bare Cu(111), reaction Ru(tmm)(CO)3 → Ru(tmm)(CO)2* + CO* (Ru(tmm)(CO)3 = tricarbonyl(trimethylenemethane)ruthenium) at a full inhibitor layer of isopropanol (bound by iPrOH → C3H7O* + ½ H2; 3.4 per nm²), less one molecule per cell,, 1.48 nm² cell by r2SCAN+rVV10 (remark: the inhibitors move aside, over an unknown barrier) => Bader net atomic charge of the reacting Cu at the saddle point 0.14 e, Bader net atomic charge of the reacting Ru at the saddle point 0.62 e, Bader net atomic charge of the reacting C at the saddle point 0.68 e